Calculated properties

1. Cd2 S3 Se2 Zn3 [R3m]: DFT (PBEsol) (remark: doubtful) average electronic part of the relative permittivity 7.018, n_avg (long-wavelength limit, mean over directions) 2.649
2. Al1 K1 S3 [Cmc2_1]: DFT (PBEsol) (remark: doubtful) average electronic part of the relative permittivity 13.68, n_avg (long-wavelength limit, mean over directions) 3.698